r2SCAN+rVV10 run on Sc,Cl-codoped polar orthorhombic ZrO₂ (Pca2₁) with Sc on 3.12% of cation sites and Cl on 1.56% of anion sites, zero stress, one Zr₃₁ScO₆₃Cl SQS supercell, coherent switching, oxygen moving across the cation planes, Pbcm pathway finished: average anion displacement during polarization switching, measured against the cations = 0.681 Å, path-averaged Z* per anion = -2.00 e